DFT results

The reaction HfCpCl3 → Hf(C5H5)Cl2* + Cl* (HfCpCl3 = trichloro(cyclopentadienyl)hafnium) at a full inhibitor layer of acetylacetone (enol) (bound by Hacac → C5H7O2* + ½ H2; 2.7 per nm²) on clean Cu(111) surface (simulation cell cross-section 1.48 nm²) was studied in rev-vdW-DF2//r²SCAN+rVV10 (remark: not checked against measurements; a higher saddle may lie on the way; the inhibitors move aside, over an unknown barrier), where its transition-state level, with the zero of energy at the separated reactants equals 0.59 eV, its surface reaction barrier starting from the adsorbed state equals 1.15 eV and its ΔE_TS, inhibited minus uninhibited surface, each at its best site equals 1.16 eV.